r2SCAN+rVV10 predicts that C14H12O2Se (C2/c) has a 4p orbital population per Se atom (occupied states) of 2.9 and an occupied Se 4p band center relative to the valence band maximum of -4.31 eV.
DFT (r2SCAN) predicts that Al2GeS4 (No. 66) has a 3p orbital population per Al atom (occupied states) of 1.6, a 4s orbital population per Ge atom (occupied states) of 2.0, an occupied Ge 4s band center relative to the valence band maximum of -6.35 eV, a 4p orbital population per Ge atom (occupied states) of 1.5, a 3p orbital population per S atom (occupied states) of 4.7 and an occupied S 3p band center relative to the valence band maximum of -2.19 eV.
DFT (r2SCAN) gives HfIrPt2 (No. 123) a 5d orbital population per Hf atom (occupied states) of 3.0, a normalized first moment of the occupied Hf 5d projected density of states about E_F of -3.78 eV, a 5d orbital population per Ir atom (occupied states) of 8.0, a normalized first moment of the occupied Ir 5d projected density of states about E_F of -2.91 eV, a 5d orbital population per Pt atom (occupied states) of 8.9 and a normalized first moment of the occupied Pt 5d projected density of states about E_F of -3.97 eV.
r2SCAN+rVV10 gives Ta3MoSeS7 (No. 160) a 5d orbital population per Ta atom (occupied states) of 3.8, a 4d orbital population per Mo atom (occupied states) of 5.2, a normalized first moment of the occupied Mo 4d projected density of states about E_F of -3.05 eV, a 4p orbital population per Se atom (occupied states) of 4.2, a normalized first moment of the occupied Se 4p projected density of states about E_F of -3.39 eV and a 3p orbital population per S atom (occupied states) of 4.4.
DFT (r2SCAN) gives La2Rh3Pt (R-3m) a 5d orbital population per La atom (occupied states) of 2.2, a normalized first moment of the occupied La 5d projected density of states about E_F of -2.92 eV, a 4f orbital population per La atom (occupied states) of 0.2, a normalized first moment of the occupied La 4f projected density of states about E_F of -2.07 eV, a 4d orbital population per Rh atom (occupied states) of 8.3 and a normalized first moment of the occupied Rh 4d projected density of states about E_F of -2.39 eV.
DFT (r2SCAN) predicts that RbCo2Se3 (Cmcm) has a 4p orbital population per Rb atom (occupied states) of 6.0, a normalized first moment of the occupied Rb 4p projected density of states about E_F of -11.33 eV, a 3d orbital population per Co atom (occupied states) of 7.5, a normalized first moment of the occupied Co 3d projected density of states about E_F of -3.12 eV, a 4p orbital population per Se atom (occupied states) of 4.7 and a normalized first moment of the occupied Se 4p projected density of states about E_F of -3.18 eV.
DFT (r2SCAN) gives RuRh4Ga5 (P4/mmm) a 4d orbital population per Ru atom (occupied states) of 7.5, a normalized first moment of the occupied Ru 4d projected density of states about E_F of -2.24 eV, a 4d orbital population per Rh atom (occupied states) of 8.4, a normalized first moment of the occupied Rh 4d projected density of states about E_F of -3.08 eV, a 4s orbital population per Ga atom (occupied states) of 1.0 and a normalized first moment of the occupied Ga 4s projected density of states about E_F of -8.05 eV.
DFT (r2SCAN) predicts that TaFeNiRu (No. 47) has a 5d orbital population per Ta atom (occupied states) of 4.0, a normalized first moment of the occupied Ta 5d projected density of states about E_F of -3.19 eV, a 3d orbital population per Fe atom (occupied states) of 6.6, a normalized first moment of the occupied Fe 3d projected density of states about E_F of -2.74 eV, a 3d orbital population per Ni atom (occupied states) of 8.8 and a normalized first moment of the occupied Ni 3d projected density of states about E_F of -2.11 eV.
DFT (r2SCAN) gives PtCuSi (No. 216) a 5d orbital population per Pt atom (occupied states) of 9.0, a normalized first moment of the occupied Pt 5d projected density of states about E_F of -4.42 eV, a 3d orbital population per Cu atom (occupied states) of 9.7, a normalized first moment of the occupied Cu 3d projected density of states about E_F of -3.63 eV, a 3p orbital population per Si atom (occupied states) of 3.1 and a normalized first moment of the occupied Si 3p projected density of states about E_F of -4.89 eV.
DFT (r2SCAN) predicts that Na3Pu3SnS8 (No. 166) has a 6d orbital population per Pu atom (occupied states) of 2.0, a 5f orbital population per Pu atom (occupied states) of 5.2, a normalized first moment of the occupied Pu 5f projected density of states about E_F of -0.94 eV, a 5s orbital population per Sn atom (occupied states) of 1.2, a normalized first moment of the occupied Sn 5s projected density of states about E_F of -8.29 eV and a 5p orbital population per Sn atom (occupied states) of 1.9.
r2SCAN+rVV10 predicts that C12H12N8NiO (No. 2) has a 2p orbital population per N atom (occupied states) of 3.3, an occupied N 2p band center relative to the valence band maximum of -4.57 eV, a 1s orbital population per H atom (occupied states) of 0.6 and an occupied H 1s band center relative to the valence band maximum of -6.70 eV.
DFT (r2SCAN) predicts that SrSc4Cu5 (No. 123) has a 3d orbital population per Sc atom (occupied states) of 2.0, a normalized first moment of the occupied Sc 3d projected density of states about E_F of -1.85 eV, a 3d orbital population per Cu atom (occupied states) of 9.7 and a normalized first moment of the occupied Cu 3d projected density of states about E_F of -3.26 eV.
DFT (r2SCAN) predicts that ordered Ba0.5Ca0.5Al2O4 (No. 162) has a 5p orbital population per Ba atom (occupied states) of 5.9, an occupied Ba 5p band center relative to the valence band maximum of -10.34 eV, a 3p orbital population per Al atom (occupied states) of 0.7, an occupied Al 3p band center relative to the valence band maximum of -3.06 eV, a 2p orbital population per O atom (occupied states) of 5.3 and an occupied O 2p band center relative to the valence band maximum of -1.95 eV.
r2SCAN+rVV10 gives C15H18O4S (No. 2) a 2p orbital population per C atom (occupied states) of 2.9, an occupied C 2p band center relative to the valence band maximum of -4.25 eV, a 1s orbital population per H atom (occupied states) of 0.7, an occupied H 1s band center relative to the valence band maximum of -4.97 eV, a 2p orbital population per O atom (occupied states) of 4.6 and an occupied O 2p band center relative to the valence band maximum of -3.08 eV.
DFT (r2SCAN) predicts that LaGeSi (Immm) has a 5d orbital population per La atom (occupied states) of 2.2, a normalized first moment of the occupied La 5d projected density of states about E_F of -2.50 eV, a 4f orbital population per La atom (occupied states) of 0.2, a normalized first moment of the occupied La 4f projected density of states about E_F of -1.41 eV, a 4s orbital population per Ge atom (occupied states) of 1.4 and a normalized first moment of the occupied Ge 4s projected density of states about E_F of -8.72 eV.
DFT (r2SCAN) predicts that SrLa4In5 (No. 123) has a 5d orbital population per La atom (occupied states) of 2.2, a normalized first moment of the occupied La 5d projected density of states about E_F of -1.84 eV, a 4f orbital population per La atom (occupied states) of 0.1, a normalized first moment of the occupied La 4f projected density of states about E_F of -1.02 eV, a 5s orbital population per In atom (occupied states) of 1.3 and a normalized first moment of the occupied In 5s projected density of states about E_F of -5.37 eV.
DFT (r2SCAN) predicts that Tl3AcOs2O9 (No. 164) has a 5f orbital population per Ac atom (occupied states) of 0.6, a normalized first moment of the occupied Ac 5f projected density of states about E_F of -3.86 eV, a 5d orbital population per Os atom (occupied states) of 5.1, a normalized first moment of the occupied Os 5d projected density of states about E_F of -5.28 eV, a 2p orbital population per O atom (occupied states) of 4.7 and a normalized first moment of the occupied O 2p projected density of states about E_F of -3.95 eV.
r2SCAN+rVV10 predicts that CsPaH2Br8 (No. 2) has a 5p orbital population per Cs atom (occupied states) of 6.0, an occupied Cs 5p band center relative to the valence band maximum of -6.51 eV, a 6d orbital population per Pa atom (occupied states) of 2.6, a 5f orbital population per Pa atom (occupied states) of 1.6, an occupied Pa 5f band center relative to the valence band maximum of -0.94 eV and a 1s orbital population per H atom (occupied states) of 0.5.
DFT (r2SCAN) gives Ru4InSn6 (No. 121) a 4d orbital population per Ru atom (occupied states) of 7.6, a normalized first moment of the occupied Ru 4d projected density of states about E_F of -2.00 eV, a 5s orbital population per In atom (occupied states) of 1.2, a normalized first moment of the occupied In 5s projected density of states about E_F of -5.03 eV, a 5p orbital population per In atom (occupied states) of 1.8 and a normalized first moment of the occupied In 5p projected density of states about E_F of -3.33 eV.
DFT (r2SCAN) gives Ba5In3Ga2Sn (No. 187) a 4s orbital population per Ga atom (occupied states) of 1.4, a normalized first moment of the occupied Ga 4s projected density of states about E_F of -5.42 eV, a 4p orbital population per Ga atom (occupied states) of 2.7, a normalized first moment of the occupied Ga 4p projected density of states about E_F of -1.67 eV, a 5s orbital population per Sn atom (occupied states) of 1.7 and a normalized first moment of the occupied Sn 5s projected density of states about E_F of -6.22 eV.
DFT (r2SCAN) gives Zr3Rh2Au3 (No. 189) a 4d orbital population per Zr atom (occupied states) of 3.0, a normalized first moment of the occupied Zr 4d projected density of states about E_F of -2.75 eV, a 4d orbital population per Rh atom (occupied states) of 8.3, a normalized first moment of the occupied Rh 4d projected density of states about E_F of -3.02 eV, a 5d orbital population per Au atom (occupied states) of 9.6 and a normalized first moment of the occupied Au 5d projected density of states about E_F of -4.94 eV.
DFT (r2SCAN) predicts that TiGa6 (No. 194) has a 3d orbital population per Ti atom (occupied states) of 3.1, a normalized first moment of the occupied Ti 3d projected density of states about E_F of -2.27 eV, a 4s orbital population per Ga atom (occupied states) of 1.0, a normalized first moment of the occupied Ga 4s projected density of states about E_F of -6.63 eV, a 4p orbital population per Ga atom (occupied states) of 2.0 and a normalized first moment of the occupied Ga 4p projected density of states about E_F of -4.28 eV.
DFT (r2SCAN) predicts that YCuPH (P4/nmm) has a 4d orbital population per Y atom (occupied states) of 2.1, a normalized first moment of the occupied Y 4d projected density of states about E_F of -4.04 eV, a 3d orbital population per Cu atom (occupied states) of 9.7, a normalized first moment of the occupied Cu 3d projected density of states about E_F of -3.74 eV, a 3p orbital population per P atom (occupied states) of 4.1 and a normalized first moment of the occupied P 3p projected density of states about E_F of -3.96 eV.
DFT (r2SCAN) gives Na3(SeO4)F (P-43m) a 4p orbital population per Se atom (occupied states) of 1.4, an occupied Se 4p band center relative to the valence band maximum of -4.75 eV, a 2p orbital population per O atom (occupied states) of 5.0, an occupied O 2p band center relative to the valence band maximum of -1.66 eV, a 2p orbital population per F atom (occupied states) of 5.8 and an occupied F 2p band center relative to the valence band maximum of -0.27 eV.
DFT (r2SCAN) predicts that V4W3Al (No. 47) has a 3d orbital population per V atom (occupied states) of 3.9, a normalized first moment of the occupied V 3d projected density of states about E_F of -1.72 eV, a 5d orbital population per W atom (occupied states) of 5.1, a normalized first moment of the occupied W 5d projected density of states about E_F of -2.25 eV, a 3p orbital population per Al atom (occupied states) of 2.5 and a normalized first moment of the occupied Al 3p projected density of states about E_F of -3.02 eV.
r2SCAN+rVV10 gives Rb6H2I3Br (No. 12) a 4p orbital population per Rb atom (occupied states) of 6.0, an occupied Rb 4p band center relative to the valence band maximum of -10.38 eV, a 1s orbital population per H atom (occupied states) of 1.6, an occupied H 1s band center relative to the valence band maximum of -0.12 eV, a 5p orbital population per I atom (occupied states) of 5.7 and an occupied I 5p band center relative to the valence band maximum of -1.36 eV.
r2SCAN+rVV10 predicts that ordered Cs0.25Na0.75SrCl3 (No. 204) has a 5p orbital population per Cs atom (occupied states) of 6.0, an occupied Cs 5p band center relative to the valence band maximum of -5.75 eV, a 3p orbital population per Cl atom (occupied states) of 5.8 and an occupied Cl 3p band center relative to the valence band maximum of -0.77 eV.
DFT (r2SCAN) gives RbIF6 (R-3) a 4p orbital population per Rb atom (occupied states) of 6.0, an occupied Rb 4p band center relative to the valence band maximum of -8.07 eV, a 5p orbital population per I atom (occupied states) of 1.7, an occupied I 5p band center relative to the valence band maximum of -6.66 eV, a 2p orbital population per F atom (occupied states) of 5.5 and an occupied F 2p band center relative to the valence band maximum of -3.41 eV.
r2SCAN+rVV10 predicts that LaBi2Cu2O4Se2 (No. 139) has a 5d orbital population per La atom (occupied states) of 1.1, a normalized first moment of the occupied La 5d projected density of states about E_F of -3.89 eV, a 4f orbital population per La atom (occupied states) of 0.2, a normalized first moment of the occupied La 4f projected density of states about E_F of -2.64 eV, a 6s orbital population per Bi atom (occupied states) of 1.7 and a normalized first moment of the occupied Bi 6s projected density of states about E_F of -9.46 eV.
DFT (r2SCAN) predicts that Y8C3NSe3 (R-3m) has a 4d orbital population per Y atom (occupied states) of 1.8, a normalized first moment of the occupied Y 4d projected density of states about E_F of -2.75 eV, a 2p orbital population per C atom (occupied states) of 3.4, a normalized first moment of the occupied C 2p projected density of states about E_F of -1.97 eV, a 2p orbital population per N atom (occupied states) of 4.2 and a normalized first moment of the occupied N 2p projected density of states about E_F of -3.38 eV.
DFT (r2SCAN) gives Ag5ZnSn (No. 123) a 4d orbital population per Ag atom (occupied states) of 9.9, a normalized first moment of the occupied Ag 4d projected density of states about E_F of -4.94 eV, a 3d orbital population per Zn atom (occupied states) of 10, a normalized first moment of the occupied Zn 3d projected density of states about E_F of -7.66 eV, a 5s orbital population per Sn atom (occupied states) of 1.7 and a normalized first moment of the occupied Sn 5s projected density of states about E_F of -7.40 eV.
DFT (r2SCAN) predicts that CeCu4Al (No. 65) has a 5d orbital population per Ce atom (occupied states) of 2.6, a normalized first moment of the occupied Ce 5d projected density of states about E_F of -2.41 eV, a 4f orbital population per Ce atom (occupied states) of 1.1, a normalized first moment of the occupied Ce 4f projected density of states about E_F of -0.41 eV, a 3d orbital population per Cu atom (occupied states) of 9.7 and a normalized first moment of the occupied Cu 3d projected density of states about E_F of -3.21 eV.